First-principles data

formula & space group & functional & result \\
\hline
Na2CdGeSe3Te & Cm & hybrid DFT (HSE06) & calculated smallest direct gap 1.712 eV \\
In$_4$Ga$_3$N$_2$As$_5$ & R3m & PET-OMat-S (machine-learned potential) & elastic constant C11 58.94 GPa; elastic constant C12 70.68 GPa; elastic constant C13 36.54 GPa; elastic constant C33 130.8 GPa; elastic constant C44 24.88 GPa \\